gas-phase reaction CoBr → Co + Br by PBE0-D3(BJ) => bond dissociation enthalpy, ΔH_298 303.2 kJ mol⁻¹, entropy of reaction at 298 K and 1 bar 100 J/(mol K)
gas-phase reaction CuCp(NCMe) → CuCp + MeCN, NCMe: acetonitrile by PBE0-D3(BJ) (remark: this method missed its lab check) => bond dissociation enthalpy, ΔH_298 153.5 kJ mol⁻¹, entropy of reaction at 298 K and 1 bar 145 J/(mol K)
gas-phase reaction SiMe3(NHMe) → SiMe3 + NHMe by CCSD(T)//PBE0-D3(BJ) (remark: not checked against measurements) => bond dissociation enthalpy, ΔH_298 424.1 kJ mol⁻¹
gas-phase reaction Be(OtBu)2 → Be(OtBu) + OtBu by ωB97M-V//PBE0-D3(BJ) (remark: not checked against measurements) => bond dissociation enthalpy, ΔH_298 525.1 kJ mol⁻¹, ΔG$_r$ at 298 K and 1 bar 476 kJ mol⁻¹, ΔG$_r$ at 500 K and 1 bar 439 kJ mol⁻¹, ΔG$_r$ at 700 K and 1 bar 403 kJ mol⁻¹
the gas-phase reaction BCl2(NCO) → BCl2 + NCO by CCSD(T)//PBE0-D3(BJ) (remark: not checked against measurements) => bond dissociation enthalpy, ΔH_298 546.5 kJ mol⁻¹
gas-phase reaction SiMe2(NH2)2 → SiMe2(NH2) + NH2 by r2SCAN-D4//PBE0-D3(BJ) (remark: not checked against measurements) => bond dissociation enthalpy, ΔH_298 428.5 kJ mol⁻¹
gas-phase reaction SnCl2 → SnCl + Cl by r2SCAN-D4//PBE0-D3(BJ) (remark: spin-orbit coupling is treated only roughly) => bond dissociation enthalpy, ΔH_298 385.0 kJ mol⁻¹
gas-phase reaction AlH2Ph → AlH2 + Ph by PBE0-D3(BJ) (remark: not checked against measurements) => bond dissociation enthalpy, ΔH_298 373.4 kJ mol⁻¹, entropy of reaction at 298 K and 1 bar 164 J/(mol K)